Formula  Symmetry  Method  Calculated smallest vertical gap relative to the band gap Eg, both from DD-RSH-CAM [eV]
LiBePO4  I-4  DD-RSH-CAM  0.48